Computed values

amorphous SiO₂ film surface with an areal OH density of 4.1/nm², reaction Mo(CO)6 → Mo(CO)5* + CO at a full inhibitor layer of CF3COOH (bound by CF3COOH + OH* → C2O2F3* + H2O; 3.4 per nm²), less one molecule per cell,, 1.45 nm² supercell, gas pressure 10 Pa by transition-state theory on ωB97M-V//r2SCAN+rVV10 (remark: not checked against measurements; one patch of a glass that a learned potential made; the slab has a lower form; with estimated vibrations) → log10 of the net rate per site in s⁻¹ at 150 °C, ignoring competing reactions -8.7, log10 of the net rate per site in s⁻¹ at 250 °C, ignoring competing reactions -7.1, log10 of the net rate per site in s⁻¹ at 350 °C, ignoring competing reactions -6.0